Calculated properties

Formula; Case; Method; Remark; Quadrupole coupling C_Q of ¹⁷O [MHz]; Field-gradient asymmetry η
amorphous Ga-Zn oxide (Ga:Zn = 1:2); "O atom (bonded to 1 Ga and 3 Zn; 3.09 Å from the defect) at interstitial H (charge -1; as a hydroxyl; nearest metals Ga at 2.5 Å, Zn at 2.6 Å, Zn at 2.7 Å, Zn at 2.8 Å and Ga at 2.8 Å)"; r2SCAN meta-GGA; "such values missed their lab check; a learned potential made the glass; metals trap two of the electrons, and in HSE06 such forms are almost never as stable as charge +1"; -3.66; 0.23